Relaxed structures from a DFT study of these cases:
- a Ge dangling bond (backed by three O) with added F near the interface of GeO2 on Ge(111)
- a Ge dangling bond (backed by three O) near the interface of GeO2 on Ge(111)

They can include metastable forms and reference structures, such as a clean host or a free molecule. Learned potentials proposed many of the starting structures, and made any amorphous part.

A periodic cell (FGe119H3O64), relaxed in r2SCAN:
187
Lattice="12.0419 0 0 -2.007 10.4286 0 0.332 0.7601 27.855" pbc="T T T"
Ge 4.205 0.213 0.803
Ge 6.181 3.69 0.821
Ge 2.085 3.623 0.941
Ge 4.103 7.227 0.87
Ge 11.913 0.306 1
Ge -0.014 7.171 0.993
Ge 8.132 0.241 1.188
Ge 10.067 3.752 1.151
Ge 8.175 7.283 1.208
Ge 0.022 9.569 1.503
Ge 4.145 2.531 1.638
Ge 2.086 6.024 1.596
Ge 6.095 6.039 1.615
Ge 0.051 2.587 1.832
Ge 4.083 9.471 1.806
Ge 8.074 2.575 1.881
Ge 10.101 6.036 1.983
Ge 8.077 9.533 2.059
Ge 4.124 2.537 4.131
Ge 2.079 6.022 4.095
Ge 6.099 6.018 4.119
Ge 0.071 9.54 4.07
Ge 4.092 9.502 4.249
Ge 0.087 2.566 4.269
Ge 8.084 2.582 4.312
Ge 10.116 6.027 4.391
Ge 8.105 9.515 4.446
Ge 4.08 4.865 4.946
Ge 2.104 1.395 5.004
Ge 2.047 8.339 4.971
Ge 6.081 1.391 5.064
Ge 10.104 1.438 5.111
Ge 0.117 4.876 5.074
Ge 8.053 4.899 5.106
Ge 6.065 8.299 5.075
Ge 10.154 8.37 5.11
Ge 4.076 4.861 7.418
Ge 2.1 1.391 7.484
Ge 6.094 1.401 7.51
Ge 10.104 1.429 7.54
Ge 0.112 4.864 7.517
Ge 2.065 8.335 7.461
Ge 6.071 8.312 7.524
Ge 8.06 4.893 7.553
Ge 10.131 8.355 7.568
Ge 4.095 0.227 8.298
Ge 12.109 0.261 8.325
Ge 2.111 3.704 8.339
Ge 6.036 3.72 8.332
Ge 10.099 3.758 8.308
Ge 4.051 7.147 8.31
Ge 0.086 7.166 8.344
Ge 6.09 10.646 8.298
Ge 8.081 7.202 8.384
Ge 10.092 3.764 10.744
Ge 6.104 10.646 10.745
Ge 2.117 10.656 10.748
Ge 2.124 3.713 10.817
Ge 6.021 3.714 10.791
Ge 4.065 7.13 10.781
Ge 0.086 7.151 10.789
Ge 10.1 10.699 10.771
Ge 8.062 7.194 10.861
Ge 8.061 2.564 11.449
Ge 0.083 9.502 11.448
Ge 0.058 2.616 11.539
Ge 4.105 9.449 11.54
Ge 10.09 6.057 11.642
Ge 4.074 2.49 11.727
Ge 2.071 6.018 11.72
Ge 6.035 5.999 11.715
Ge 8.1 9.53 11.651
Ge 8.066 2.59 13.848
Ge 0.087 9.476 13.84
Ge 0.053 2.639 13.972
Ge 4.155 9.419 13.98
Ge 10.049 6.04 14.106
Ge 8.118 9.537 14.135
Ge 6.009 5.933 14.226
Ge 2.022 6.049 14.229
Ge 4.064 2.417 14.256
Ge 10.053 1.512 14.674
Ge 1.903 1.281 14.755
Ge 6.22 1.276 14.761
Ge 8.071 4.806 14.825
Ge 10.181 8.391 14.791
Ge 2.071 8.466 14.806
Ge 6.15 8.29 14.907
Ge -0.028 4.897 14.962
Ge 3.937 4.725 15.057
H 8.239 4.625 16.328
O 6.867 0.741 16.35
O 1.26 1.059 16.422
O 9.883 2.11 16.355
O 10.618 8.562 16.537
O 1.977 8.994 16.535
O 6.482 8.297 16.683
O 3.769 4.325 16.791
O 4.012 7.256 17.256
Ge 0.211 5.221 17.415
Ge -1.292 10.101 17.354
O 1.417 6.488 17.508
O 6.26 5.621 17.682
Ge 5.653 7.26 17.821
Ge 2.441 7.841 17.775
Ge 10.153 1.458 17.936
O 9.123 10.438 17.929
Ge 6.978 1.257 17.999
O 6.306 2.871 18.017
O 1.171 3.909 18.135
Ge 2.911 3.85 18.218
O 10.956 5.834 18.437
O 3.267 2.167 18.548
O -0.114 9.973 18.64
O 8.589 1.166 18.659
O 11.01 2.716 18.795
Ge 6.794 4.36 18.765
O 8.535 4.392 18.872
O 4.038 10.519 18.868
O 8.564 7.204 19.29
Ge 9.519 5.739 19.398
O 2.457 8.342 19.439
Ge 2.48 0.945 19.528
O 3.498 4.871 19.53
O 5.809 7.786 19.474
Ge 3.09 9.823 20.134
Ge 7.347 7.942 20.318
Ge 11.772 2.525 20.359
O 6.164 4.396 20.395
O 7.68 9.642 20.378
O 1.121 1.494 20.461
O 1.741 10.828 20.595
Ge 4.505 4.611 20.927
O 0.311 4.052 20.968
O 9.927 5.562 21.086
O 10.45 1.901 21.313
O 4.058 9.549 21.545
O 0.452 6.758 21.715
Ge 7.904 10.724 21.722
Ge -0.542 5.327 21.778
O 3.962 3.244 21.874
O 4.532 6.034 21.926
O 7.235 7.123 21.864
O 0.215 9.521 22.609
O 9.244 10.012 22.593
O 6.407 10.82 22.603
Ge 5.88 6.643 22.866
Ge 0.802 7.913 22.974
Ge 3.893 9.021 23.203
O 2.503 7.963 23.305
O 2.075 1.836 23.392
F 11.235 4.828 23.387
H 8.571 0.691 23.511
Ge 3.385 2.988 23.498
O 5.253 8.043 23.694
O 6.366 5.408 24.041
Ge 0.032 10.618 23.968
O 2.783 4.482 24.183
Ge 9.158 9.817 24.308
O -0.129 7.457 24.379
O 3.969 10.341 24.354
O 8.728 8.156 24.534
O 4.635 2.406 24.59
O -1.352 10.293 24.954
O 7.959 10.906 24.961
O 1.29 10.328 25.15
Ge 4.788 0.792 25.285
O 9.952 3.123 25.762
Ge 2.927 5.079 25.817
Ge 6.175 5.481 25.791
O 9.247 5.804 25.861
O 2.156 6.64 25.947
Ge 0.419 6.783 25.878
Ge 8.493 7.354 26.047
O -0.101 5.139 26.112
O 4.525 5.539 26.305
O 6.793 7.035 26.314
Ge 10.107 1.496 26.375
Ge 10.323 4.622 26.594
O 6.85 4.274 26.89
O 5.18 0.922 26.967
O 2.385 3.955 27.038
O -0.111 7.883 27.108
O 11.653 1.33 27.18
H 4.419 8.151 27.21
O 8.691 1.009 27.272
O 8.939 8.414 27.346

A periodic cell (FGe119H3O64), relaxed in HSE06:
187
Lattice="12.0419 0 0 -2.007 10.4286 0 0.332 0.7601 27.855" pbc="T T T"
Ge 4.209 0.212 0.812
Ge 6.189 3.692 0.82
Ge 2.095 3.627 0.949
Ge 4.113 7.225 0.877
Ge 11.92 0.306 1.002
Ge 0.001 7.175 1.004
Ge 8.143 0.244 1.19
Ge 10.077 3.754 1.15
Ge 8.186 7.277 1.217
Ge 0.03 9.573 1.515
Ge 4.156 2.532 1.643
Ge 2.098 6.026 1.611
Ge 6.105 6.036 1.623
Ge 0.06 2.588 1.832
Ge 4.094 9.472 1.807
Ge 8.084 2.577 1.882
Ge 10.115 6.035 1.989
Ge 8.086 9.532 2.062
Ge 4.134 2.539 4.132
Ge 2.091 6.024 4.103
Ge 6.11 6.018 4.122
Ge 0.08 9.542 4.073
Ge 4.102 9.504 4.248
Ge 0.097 2.565 4.267
Ge 8.095 2.586 4.311
Ge 10.129 6.028 4.396
Ge 8.115 9.516 4.449
Ge 4.091 4.866 4.947
Ge 2.115 1.397 5.003
Ge 2.058 8.342 4.97
Ge 6.093 1.393 5.061
Ge 10.115 1.44 5.106
Ge 0.129 4.875 5.074
Ge 8.065 4.902 5.105
Ge 6.075 8.3 5.072
Ge 10.165 8.372 5.109
Ge 4.087 4.863 7.414
Ge 2.11 1.393 7.48
Ge 6.105 1.403 7.505
Ge 10.116 1.431 7.534
Ge 0.123 4.863 7.514
Ge 2.075 8.338 7.456
Ge 6.081 8.313 7.519
Ge 8.071 4.894 7.55
Ge 10.142 8.356 7.565
Ge 4.106 0.23 8.289
Ge 12.12 0.263 8.319
Ge 2.123 3.706 8.334
Ge 6.047 3.721 8.326
Ge 10.11 3.759 8.301
Ge 4.062 7.149 8.302
Ge 0.098 7.166 8.336
Ge 6.103 10.649 8.287
Ge 8.091 7.205 8.377
Ge 10.102 3.764 10.736
Ge 6.119 10.649 10.73
Ge 2.129 10.659 10.736
Ge 2.138 3.717 10.809
Ge 6.031 3.715 10.783
Ge 4.076 7.132 10.768
Ge 0.098 7.15 10.778
Ge 10.111 10.701 10.765
Ge 8.072 7.195 10.851
Ge 8.071 2.566 11.438
Ge 0.096 9.502 11.432
Ge 0.071 2.619 11.526
Ge 4.12 9.454 11.517
Ge 10.101 6.058 11.627
Ge 8.111 9.531 11.638
Ge 4.084 2.492 11.717
Ge 2.084 6.022 11.708
Ge 6.046 6 11.702
Ge 8.074 2.592 13.839
Ge 0.102 9.474 13.824
Ge 0.067 2.646 13.957
Ge 4.174 9.427 13.951
Ge 10.061 6.041 14.086
Ge 8.127 9.537 14.119
Ge 4.072 2.414 14.24
Ge 6.017 5.929 14.208
Ge 2.036 6.058 14.212
Ge 1.91 1.277 14.738
Ge 10.068 1.516 14.655
Ge 6.226 1.278 14.751
Ge 8.084 4.811 14.812
Ge 10.191 8.392 14.768
Ge 2.098 8.477 14.788
Ge -0.013 4.906 14.946
Ge 6.154 8.287 14.887
Ge 3.944 4.722 15.043
O 6.839 0.756 16.349
O 9.912 2.106 16.333
H 8.247 4.639 16.318
O 1.266 1.039 16.394
O 10.611 8.569 16.509
O 2.07 9.03 16.505
O 6.438 8.291 16.664
O 3.752 4.322 16.771
O 3.996 7.199 17.3
Ge -1.299 10.098 17.332
Ge 0.217 5.271 17.387
O 1.322 6.616 17.453
O 6.276 5.627 17.695
Ge 5.647 7.252 17.817
Ge 2.448 7.871 17.759
Ge 10.165 1.46 17.913
O 9.119 10.436 17.894
Ge 6.984 1.27 17.99
O 6.33 2.884 18.015
O 1.187 4.002 18.138
Ge 2.916 3.854 18.207
O 10.921 5.832 18.371
O 3.216 2.164 18.511
O 8.601 1.185 18.621
O -0.139 9.983 18.627
O 11.04 2.69 18.782
Ge 6.808 4.365 18.77
O 8.54 4.424 18.89
O 4.065 10.563 18.906
O 8.579 7.239 19.289
Ge 9.526 5.774 19.381
O 2.466 8.384 19.413
Ge 2.462 0.946 19.512
O 3.52 4.833 19.533
O 5.827 7.797 19.455
Ge 3.09 9.852 20.132
Ge 7.352 7.959 20.308
Ge 11.769 2.524 20.357
O 6.171 4.378 20.391
O 7.651 9.658 20.393
O 1.121 1.506 20.452
O 1.731 10.846 20.565
Ge 4.522 4.592 20.93
O 0.291 4.051 20.967
O 9.955 5.611 21.058
O 10.45 1.904 21.305
O 4.023 9.579 21.559
O 0.47 6.745 21.737
Ge 7.881 10.745 21.727
Ge -0.542 5.332 21.775
O 7.234 7.121 21.838
O 3.989 3.24 21.889
O 4.557 6.013 21.923
O 0.222 9.511 22.614
O 9.204 10.012 22.596
O 6.398 10.882 22.613
Ge 5.897 6.64 22.852
Ge 0.813 7.91 22.98
Ge 3.897 9.021 23.204
O 2.51 7.968 23.302
O 2.096 1.829 23.383
F 11.2 4.825 23.371
H 8.574 0.724 23.525
Ge 3.401 2.975 23.501
O 5.267 8.047 23.654
O 6.383 5.426 24.042
Ge 0.038 10.618 23.957
O 2.795 4.453 24.199
Ge 9.155 9.824 24.306
O -0.105 7.46 24.387
O 3.967 10.311 24.38
O 4.649 2.379 24.578
O 8.75 8.165 24.553
O -1.355 10.313 24.926
O 7.965 10.908 24.971
O 1.29 10.331 25.136
Ge 4.79 0.778 25.291
O 9.975 3.124 25.776
Ge 2.937 5.075 25.817
Ge 6.184 5.487 25.788
O 9.239 5.8 25.883
O 2.165 6.63 25.937
Ge 0.436 6.792 25.884
O -0.104 5.16 26.115
Ge 8.498 7.353 26.052
O 4.534 5.538 26.281
O 6.802 7.037 26.308
Ge 10.119 1.498 26.378
Ge 10.332 4.628 26.592
O 6.842 4.287 26.893
O 5.15 0.918 26.973
O 2.396 3.974 27.05
O -0.071 7.886 27.121
O 11.656 1.313 27.187
H 4.428 8.143 27.215
O 8.71 1.025 27.281
O 8.949 8.388 27.36

A periodic cell (FGe119H4O64, charge -1), relaxed in r2SCAN:
188
Lattice="12.0419 0 0 -2.007 10.4286 0 0.332 0.7601 27.855" pbc="T T T"
Ge 4.234 0.228 0.795
Ge 6.214 3.671 0.792
Ge 4.127 7.215 0.849
Ge 0 7.14 0.88
Ge 11.962 0.296 0.998
Ge 2.121 3.61 0.957
Ge 10.15 3.746 1.086
Ge 8.174 0.239 1.167
Ge 8.196 7.262 1.188
Ge 0.061 9.539 1.447
Ge 2.099 6.018 1.561
Ge 6.116 6.021 1.597
Ge 4.185 2.53 1.653
Ge 0.096 2.572 1.847
Ge 8.136 2.583 1.83
Ge 4.115 9.467 1.777
Ge 10.139 6.025 1.942
Ge 8.114 9.518 2.037
Ge 0.098 9.519 4.028
Ge 4.15 2.538 4.135
Ge 2.094 6.019 4.072
Ge 6.12 6.012 4.104
Ge 4.12 9.498 4.223
Ge 0.11 2.558 4.274
Ge 8.119 2.587 4.269
Ge 10.141 6.019 4.358
Ge 8.131 9.51 4.424
Ge 4.098 4.867 4.941
Ge 2.129 1.373 4.981
Ge 6.119 1.39 5.041
Ge 2.074 8.334 4.953
Ge 10.122 1.433 5.096
Ge 0.134 4.871 5.07
Ge 8.079 4.895 5.089
Ge 6.09 8.298 5.06
Ge 10.179 8.363 5.088
Ge 4.095 4.86 7.415
Ge 2.087 8.331 7.445
Ge 2.116 1.373 7.46
Ge 6.121 1.4 7.491
Ge 10.114 1.427 7.525
Ge 0.116 4.852 7.516
Ge 8.079 4.888 7.543
Ge 6.094 8.316 7.512
Ge 10.147 8.352 7.551
Ge 12.115 0.263 8.312
Ge 2.125 3.687 8.312
Ge 6.058 3.714 8.331
Ge 10.101 3.744 8.331
Ge 0.102 7.161 8.323
Ge 4.078 7.15 8.303
Ge 6.109 10.649 8.305
Ge 2.112 10.653 8.278
Ge 8.098 7.199 8.378
Ge 2.129 10.655 10.728
Ge 2.134 3.689 10.784
Ge 6.035 3.705 10.799
Ge 10.077 3.744 10.781
Ge 0.092 7.147 10.762
Ge 4.097 7.139 10.774
Ge 6.12 10.653 10.757
Ge 10.093 10.71 10.762
Ge 8.075 7.19 10.86
Ge 0.077 9.508 11.396
Ge 8.041 2.548 11.546
Ge 4.12 9.464 11.54
Ge 0.068 2.627 11.562
Ge 2.094 6 11.64
Ge 10.103 6.051 11.638
Ge 4.082 2.482 11.725
Ge 6.052 5.989 11.73
Ge 8.109 9.522 11.668
Ge 0.079 9.476 13.774
Ge 8.032 2.548 13.98
Ge 0.083 2.685 14.008
Ge 4.17 9.432 13.977
Ge 2.079 6.016 14.116
Ge 10.08 6.038 14.097
Ge 8.13 9.536 14.16
Ge 4.073 2.397 14.257
Ge 6.044 5.912 14.252
Ge 1.912 1.268 14.744
Ge 10.089 1.521 14.678
Ge 2.07 8.413 14.651
Ge 10.201 8.384 14.779
Ge 6.156 1.223 14.94
Ge 8.116 4.806 14.875
Ge 6.136 8.28 14.905
Ge 0.043 4.99 14.985
Ge 3.951 4.702 15.065
O 1.269 1.019 16.396
O 9.951 2.104 16.354
H 8.303 4.71 16.382
O 1.816 8.838 16.364
O 10.68 8.536 16.508
O 6.362 0.594 16.606
O 6.319 8.329 16.689
O 3.651 4.262 16.767
O 3.882 7.071 17.194
Ge 0.218 5.482 17.444
Ge -1.27 10.069 17.351
O 6.239 5.655 17.688
Ge 2.428 7.933 17.729
O 6.598 2.997 17.765
Ge 5.516 7.245 17.81
Ge 10.116 1.358 17.914
O 9.117 10.356 17.858
Ge 6.857 1.298 18.144
O 1.063 4.061 18.08
O 10.652 5.76 18.071
O 1.193 6.786 18.138
Ge 2.789 3.887 18.235
O 8.537 0.919 18.473
O 3.077 2.205 18.57
O -0.12 9.978 18.66
O 10.91 2.603 18.834
Ge 6.79 4.394 18.774
O 3.083 9.034 18.857
O 8.481 4.493 19.163
O 8.505 7.319 19.192
Ge 9.512 5.888 19.381
O 3.394 4.919 19.523
O 5.716 7.792 19.453
O 6.02 0.913 19.584
Ge 2.373 0.967 19.603
O 6.008 4.256 20.33
Ge 7.273 7.949 20.267
Ge 3.048 10.003 20.319
Ge 11.613 2.477 20.425
O 7.546 9.651 20.442
O 0.957 1.432 20.496
O 1.62 10.953 20.694
Ge 4.396 4.591 20.913
O 0.111 4.017 20.978
O 10.124 5.991 20.989
F 1.968 8.427 21.056
O 10.302 1.871 21.408
O 4.128 9.724 21.671
O 0.727 6.478 21.834
O 7.211 7.012 21.755
Ge 7.823 10.676 21.817
O 3.779 3.257 21.853
Ge -0.579 5.334 21.921
O 4.506 6.001 21.935
O 0.258 9.525 22.596
O 9.232 9.97 22.593
Ge 1.091 7.955 22.702
Ge 5.885 6.608 22.829
O 6.399 10.742 22.806
H 10.967 4.913 23.279
Ge 4.017 9.075 23.281
O 2.039 1.773 23.5
Ge 3.329 2.942 23.503
O 2.619 8.076 23.573
O 5.383 8.041 23.675
H 6.637 10.97 23.718
O 6.374 5.375 24.019
Ge 0.095 10.516 24.003
O 2.745 4.435 24.22
O 0.059 7.521 24.195
Ge 9.226 9.733 24.301
O 4.671 2.381 24.5
O 8.764 8.074 24.516
O 4.11 10.334 24.52
O -1.299 10.178 24.987
O 8.037 10.819 25.002
O 1.346 10.341 25.222
Ge 4.846 0.81 25.29
O 10.031 3.089 25.718
Ge 0.471 6.822 25.693
Ge 2.914 5.044 25.838
O -0.118 5.157 25.785
Ge 6.171 5.44 25.765
O 9.2 5.725 25.904
Ge 8.49 7.302 26.036
O 2.17 6.603 26.054
O 4.53 5.462 26.315
O 6.788 6.992 26.307
Ge 10.178 1.471 26.36
Ge 10.422 4.612 26.512
O 6.851 4.235 26.868
O 5.199 1.074 26.974
O -0.169 7.763 27.026
O 2.354 3.928 27.067
O 11.717 1.351 27.183
H 4.445 8.137 27.188
O 8.748 1.019 27.257
O 8.928 8.386 27.322

A periodic cell (FGe119H4O64, charge -1), relaxed in r2SCAN:
188
Lattice="12.0419 0 0 -2.007 10.4286 0 0.332 0.7601 27.855" pbc="T T T"
Ge 4.232 0.226 0.631
Ge 6.211 3.725 0.808
Ge 0.019 7.217 0.941
Ge 4.14 7.292 0.877
Ge -0.049 0.372 0.974
Ge 2.111 3.712 0.964
Ge 10.154 3.811 1.108
Ge 8.181 0.281 1.159
Ge 8.195 7.324 1.208
Ge 0.091 9.617 1.44
Ge 4.171 2.535 1.543
Ge 2.122 6.097 1.614
Ge 6.117 6.073 1.614
Ge 8.141 2.626 1.825
Ge 4.098 9.551 1.774
Ge 0.107 2.635 1.857
Ge 10.142 6.087 1.955
Ge 8.141 9.591 2.027
Ge 0.107 9.555 4.028
Ge 4.148 2.545 4.061
Ge 6.129 6.042 4.112
Ge 2.108 6.067 4.102
Ge 4.134 9.535 4.216
Ge 0.116 2.592 4.284
Ge 8.128 2.614 4.269
Ge 10.152 6.059 4.37
Ge 8.148 9.545 4.418
Ge 4.107 4.872 4.915
Ge 2.139 1.406 4.983
Ge 6.115 1.423 5.026
Ge 2.086 8.382 4.965
Ge 10.13 1.46 5.107
Ge 0.148 4.908 5.072
Ge 8.09 4.923 5.087
Ge 6.102 8.331 5.052
Ge 10.193 8.4 5.095
Ge 4.103 4.864 7.394
Ge 2.128 1.401 7.468
Ge 6.125 1.421 7.482
Ge 10.128 1.44 7.537
Ge 0.138 4.881 7.514
Ge 8.092 4.907 7.539
Ge 6.104 8.33 7.504
Ge 2.096 8.356 7.452
Ge 10.158 8.37 7.557
Ge 4.127 0.246 8.287
Ge 8.12 0.231 8.298
Ge 0.093 0.274 8.327
Ge 2.137 3.712 8.331
Ge 6.066 3.731 8.32
Ge 10.127 3.768 8.307
Ge 0.115 7.184 8.338
Ge 4.085 7.155 8.284
Ge 8.107 7.216 8.375
Ge 10.117 3.764 10.745
Ge 2.142 10.661 10.737
Ge 2.145 3.708 10.814
Ge 6.047 3.712 10.783
Ge 4.096 7.128 10.756
Ge 0.104 7.157 10.783
Ge 6.125 10.648 10.752
Ge 10.118 10.7 10.782
Ge 8.081 7.196 10.856
Ge 0.11 9.506 11.449
Ge 8.086 2.568 11.461
Ge 4.121 9.441 11.533
Ge 0.079 2.615 11.56
Ge 10.105 6.057 11.638
Ge 4.099 2.49 11.729
Ge 2.1 6.023 11.693
Ge 6.056 5.992 11.713
Ge 8.116 9.524 11.674
Ge 0.111 9.46 13.842
Ge 8.091 2.587 13.866
Ge 0.073 2.643 14.001
Ge 4.162 9.398 13.973
Ge 10.069 6.031 14.098
Ge 6.026 5.907 14.229
Ge 2.065 6.04 14.194
Ge 8.121 9.518 14.171
Ge 4.086 2.39 14.261
Ge 10.071 1.499 14.702
Ge 1.918 1.26 14.766
Ge 6.247 1.253 14.753
Ge 2.089 8.44 14.836
Ge 10.202 8.375 14.789
Ge 8.095 4.802 14.851
Ge 0.015 4.928 14.947
Ge 6.134 8.255 14.928
Ge 3.945 4.691 15.07
O 6.894 0.675 16.322
O 1.272 1.014 16.424
O 9.875 2.055 16.388
H 8.237 4.648 16.361
O -1.342 8.515 16.519
O 1.979 8.931 16.568
O 6.369 8.21 16.709
O 3.694 4.287 16.791
Ge 0.16 5.279 17.387
O 3.902 7.125 17.367
Ge -1.256 10.047 17.36
O 6.195 5.565 17.831
Ge 10.155 1.342 17.948
O 6.401 2.851 17.905
O 1.135 6.638 17.89
Ge 5.564 7.197 17.891
Ge 2.376 7.833 17.887
O 9.12 10.32 17.853
Ge 6.993 1.211 17.971
O 1.091 3.921 18.038
O 10.623 5.58 18.087
Ge 2.819 3.825 18.223
O 8.589 1.002 18.644
O 3.162 2.149 18.569
O -0.098 9.938 18.66
O 11.013 2.562 18.834
O 3.942 10.563 18.818
Ge 6.711 4.262 18.879
O 8.423 4.311 19.177
O 8.487 7.139 19.223
Ge 9.477 5.696 19.39
O 3.375 4.844 19.539
O 5.779 7.861 19.487
O 2.493 8.385 19.527
Ge 2.451 0.909 19.593
Ge 3.12 9.886 20.186
Ge 7.337 7.884 20.318
Ge 11.723 2.422 20.425
O 5.931 4.058 20.427
O 1.067 1.382 20.523
O 7.806 9.545 20.471
O 1.752 10.873 20.636
O 0.227 3.97 20.953
Ge 4.312 4.481 20.97
O 10.078 5.756 21.006
O 10.392 1.821 21.381
O 4.154 9.739 21.559
O 0.672 6.486 21.788
O 7.176 6.97 21.807
Ge 7.991 10.614 21.832
O 3.587 3.197 21.9
Ge -0.542 5.234 21.895
O 4.476 5.94 21.896
F 0.104 9.181 22.021
O 9.423 10.039 22.672
O 6.51 10.596 22.736
Ge 5.795 6.596 22.833
Ge 0.887 7.883 22.807
O 2.583 8.013 23.017
Ge 3.924 9.132 23.206
H 11.09 4.82 23.285
Ge 3.263 2.944 23.608
O 5.23 8.025 23.63
H 6.642 10.937 23.633
O 1.829 1.933 23.8
O 6.28 5.401 24.058
O 2.841 4.541 24.223
O -0.104 7.615 24.229
O 4.668 2.321 24.449
Ge 9.277 9.813 24.373
O 8.679 8.192 24.54
O 1.424 10.109 24.451
O 4.018 10.317 24.462
O 8.109 10.998 24.939
Ge 0.043 11.07 25.005
Ge 4.655 0.73 25.308
O -1.322 10.054 25.282
O 9.993 3.202 25.738
Ge 0.43 6.925 25.726
Ge 2.887 5.185 25.827
O -0.166 5.278 25.78
Ge 6.113 5.503 25.801
O 2.167 6.782 25.813
O 9.173 5.824 25.908
Ge 8.431 7.384 26.046
O 6.734 7.064 26.311
O 2.953 1.249 26.36
Ge 10.178 1.579 26.356
O 4.487 5.528 26.413
Ge 10.387 4.716 26.539
O 6.837 4.306 26.878
O 3.396 11.128 26.93
O 2.158 4.207 27.071
O -0.113 7.892 27.061
O 8.781 1.044 27.249
O 11.73 1.495 27.17
H 4.44 8.179 27.216
O 8.904 8.445 27.336

A periodic cell (FGe119H4O64, net moment 1 μB), relaxed in r2SCAN:
188
Lattice="12.0419 0 0 -2.007 10.4286 0 0.332 0.7601 27.855" pbc="T T T"
Ge 4.227 0.221 0.785
Ge 6.21 3.697 0.823
Ge 2.115 3.636 0.935
Ge 4.134 7.239 0.859
Ge 11.936 0.315 0.969
Ge 0.008 7.165 0.967
Ge 10.123 3.766 1.121
Ge 8.165 0.252 1.169
Ge 8.203 7.291 1.207
Ge 0.047 9.57 1.468
Ge 4.176 2.537 1.63
Ge 2.118 6.036 1.583
Ge 6.124 6.047 1.611
Ge 0.091 2.59 1.824
Ge 4.113 9.485 1.791
Ge 8.125 2.589 1.856
Ge 10.132 6.041 1.977
Ge 8.11 9.544 2.046
Ge 0.103 9.545 4.043
Ge 4.156 2.548 4.121
Ge 2.115 6.035 4.082
Ge 6.134 6.032 4.114
Ge 4.13 9.517 4.234
Ge 0.122 2.575 4.259
Ge 8.127 2.598 4.291
Ge 10.15 6.034 4.383
Ge 8.144 9.532 4.431
Ge 4.119 4.877 4.941
Ge 2.14 1.398 4.991
Ge 6.124 1.407 5.05
Ge 2.085 8.352 4.957
Ge 10.143 1.451 5.105
Ge 0.157 4.887 5.062
Ge 8.09 4.91 5.103
Ge 6.107 8.316 5.065
Ge 10.191 8.38 5.093
Ge 4.121 4.877 7.412
Ge 2.107 8.349 7.447
Ge 2.136 1.399 7.471
Ge 6.138 1.419 7.498
Ge 10.146 1.448 7.534
Ge 0.154 4.878 7.504
Ge 6.119 8.334 7.513
Ge 8.102 4.91 7.552
Ge 10.17 8.367 7.551
Ge 4.141 0.241 8.284
Ge 8.146 0.238 8.3
Ge 0.107 0.267 8.322
Ge 2.157 3.715 8.325
Ge 6.085 3.734 8.338
Ge 10.147 3.774 8.31
Ge 0.129 7.18 8.333
Ge 4.106 7.169 8.3
Ge 8.127 7.22 8.389
Ge 10.142 3.79 10.746
Ge 2.158 10.672 10.731
Ge 6.156 10.674 10.746
Ge 2.174 3.729 10.798
Ge 6.069 3.732 10.8
Ge 0.124 7.167 10.775
Ge 4.128 7.157 10.765
Ge 10.131 10.706 10.77
Ge 8.112 7.212 10.87
Ge 0.133 9.514 11.448
Ge 0.118 2.618 11.531
Ge 8.126 2.589 11.48
Ge 4.164 9.48 11.542
Ge 4.126 2.499 11.729
Ge 2.139 6.046 11.681
Ge 6.095 6.016 11.739
Ge 10.146 6.073 11.673
Ge 8.14 9.541 11.697
Ge 0.121 9.489 13.835
Ge 8.128 2.63 13.881
Ge 0.116 2.656 13.951
Ge 4.208 9.459 13.974
Ge 10.148 6.03 14.136
Ge 2.103 6.088 14.16
Ge 8.146 9.549 14.193
Ge 4.107 2.429 14.25
Ge 6.09 5.938 14.253
Ge 10.133 1.538 14.732
Ge 1.954 1.275 14.79
Ge 6.296 1.309 14.805
Ge 10.244 8.387 14.819
Ge 2.139 8.502 14.798
Ge 8.172 4.827 14.903
Ge 0.127 4.893 14.939
Ge 6.168 8.287 14.978
Ge 3.996 4.744 15.055
O 6.931 0.871 16.403
O 1.245 1.055 16.412
O 9.974 2.167 16.383
H 8.296 4.656 16.413
O 10.655 8.586 16.542
O 2.126 9.114 16.489
O 3.554 4.23 16.692
O 6.295 8.274 16.754
Ge 0.217 5.317 17.347
O 3.833 7.095 17.287
O 1.02 6.872 17.432
Ge -1.294 10.106 17.401
O 6.052 5.533 17.676
O 10.612 5.446 17.811
Ge 2.35 7.911 17.764
Ge 5.485 7.173 17.876
O 9.092 10.427 17.87
Ge 10.206 1.509 17.982
Ge 7.004 1.347 18.082
O 6.261 2.908 18.209
Ge 2.911 3.911 18.273
O 1.204 4.231 18.319
O 3.159 2.216 18.57
O 8.636 1.247 18.689
O -0.089 10.03 18.654
O 11.2 2.654 18.826
O 8.576 4.449 18.753
Ge 6.87 4.454 18.822
O 4.106 10.524 18.883
Ge 9.598 5.951 19.215
O 8.04 6.895 19.189
F 10.514 7.468 19.381
O 2.417 8.411 19.421
O 3.617 4.913 19.52
O 5.557 7.795 19.505
Ge 2.463 0.98 19.601
Ge 3.113 9.855 20.129
Ge 7.154 7.896 20.28
O 7.617 9.575 20.295
Ge 11.775 2.523 20.475
O 6.241 4.525 20.473
O 1.131 1.478 20.587
O 1.791 10.895 20.6
O 9.929 5.368 20.851
Ge 4.568 4.638 20.953
O 0.275 3.989 21.22
O 10.393 1.827 21.293
O 4.047 9.514 21.549
Ge 7.856 10.636 21.65
O 0.378 6.729 21.687
O 3.986 3.256 21.868
Ge 11.335 5.321 21.855
O 7.126 7.254 21.917
O 4.481 6.024 22.004
O 9.2 9.934 22.534
O 0.199 9.552 22.571
O 6.378 10.714 22.569
Ge 5.824 6.676 22.915
Ge 0.742 7.912 22.888
Ge 3.834 9.017 23.208
H 10.946 5.08 23.293
O 2.43 7.982 23.299
H 8.542 0.662 23.446
O 2.07 1.857 23.4
Ge 3.378 3.01 23.48
O 5.147 8.023 23.794
Ge 0.019 10.627 23.941
O 6.367 5.44 24.074
O 2.771 4.5 24.181
Ge 9.133 9.798 24.247
O -0.156 7.5 24.348
O 3.915 10.37 24.323
O 8.702 8.143 24.538
O 4.607 2.441 24.611
O -1.387 10.3 24.9
O 7.957 10.906 24.925
O 1.244 10.361 25.17
Ge 4.752 0.814 25.272
O 9.951 3.124 25.745
Ge 2.923 5.09 25.81
Ge 6.164 5.493 25.814
Ge 0.417 6.794 25.812
O -0.126 5.131 25.907
O 9.226 5.798 25.889
O 2.149 6.652 25.954
Ge 8.486 7.359 26.056
Ge 10.125 1.488 26.336
O 4.515 5.529 26.345
O 6.793 7.035 26.37
Ge 10.355 4.627 26.558
O 6.848 4.274 26.897
O 5.181 0.924 26.953
O 2.349 3.983 27.038
O -0.153 7.8 27.107
O 11.67 1.358 27.158
H 4.451 8.161 27.199
O 8.724 0.998 27.258
O 8.952 8.424 27.348
